Simulation summary

crystal  space group  case  functional  remark  result
Ni-Pt compound NiPt  C2/m, no. 12  neutral missing platinum atom (V(Pt)) (next to 8 Ni and 4 Pt), 32-atom supercell  GGA-PBEsol  doubtful: it relaxed to a cell whose proportions differ from the given one's by over 8%  density of states within about 0.4 eV of the Fermi level 1.489 states/eV per atom; spin polarisation near the Fermi level -41.99 %; net spin moment of the cell 15.71 μB; largest spin moment on one atom 0.836 μB
Co-Pd-Ni compound Co2Pd2Ni5  C2/m, no. 12  (100) slab, t_film = 5.1 Å  r²SCAN  -  work function 4.36 eV
MgLa2Y  C2/m  Cd substituting for Mg, 1 in 8  HISS  -  density of states within about 0.4 eV of the Fermi level 1.020 states/eV per atom
BaRuP  P4/nmm  (101) surface, 14.9 Å film  vdW-DF3-opt2  doubtful: it includes the strain energy of another functional's geometry  surface energy 1.01 J/m2
Sn3Ge8Si3  P1, no. 1  indium incorporated on the silicon sublattice (In(Si)) (next to 4 Ge), 1 in every 6 substituted  r2SCAN+SOC  doubtful: it includes the strain energy of another functional's geometry  substitution energy 0.07 eV
Ti-Pd-In compound TiPd2In  P63/mmc, no. 194  -  r2SCAN+SOC  doubtful: it includes the strain energy of another functional's geometry  energy of formation -0.56 eV/atom
sodium lithium strontium phosphide (Na2Li2SrP2)  R-3m, no. 166  neutral sodium-on-lithium antisite (Na(Li)), relative to the pure elements, supercell of 49 atoms  GGA-PBEsol  -  defect formation energy 0.83 eV
titanium aluminum niobium carbide (TiAlNb2C4)  P-1, no. 2  neutral missing carbon atom (V(C)) (next to 1 Al, 3 Nb and 2 Ti), relative to the pure elements, supercell of 32 atoms  r2SCAN+D3(BJ)-ATM  -  defect formation energy 0.62 eV
elemental gallium  -  film with its surfaces parallel to the (010) planes, approx. thickness 12 Å, In instead of the outermost Ga  r²SCAN  doubtful  work function 3.97 eV
Ba-Ca-Al compound BaCa3Al8  P3m1, no. 156  neutral missing calcium atom (V(Ca)) (next to 12 Al and 4 Ca), 36-atom supercell  SG4  -  density of states within about 0.4 eV of the Fermi level 0.513 states/eV per atom
Pd-Ni-Sn compound PdNiSn4  P4/mmm, no. 123  (101) slab, t_film = 3.7 Å  HISS  doubtful  work function 4.36 eV
Hf4AuC2S  P-6m2  B substituting for C, 1 in 8  rev-vdW-DF2  -  density of states within about 0.4 eV of the Fermi level 0.433 states/eV per atom
manganese germanide (Mn3Ge)  Pm-3m, no. 221  (311) slab, t_film = 6.5 Å  HSE  -  density of states within about 0.2 eV of the Fermi level 0.422 states/eV per atom; spin polarisation near the Fermi level -5.57 %; largest spin moment on one atom 4.045 μB
(100) In4AlPSb4 surface  Imm2, no. 44  t_film = 8.9 Å  GGA-PBEsol  -  surface energy 0.44 J/m2
Ti-Ta-Sn compound TiTaSn  -  film with its surfaces parallel to the (001) planes, approx. thickness 7 Å, Pb instead of the outermost Sn  HISS  -  calculated band gap 0.00 eV
Sc2I3  C2/m  neutral I vacancy (site 1 of 3), 30-atom cell  DFT-LDA  -  net spin moment of the cell 1 μB; largest spin moment on one atom 0.420 μB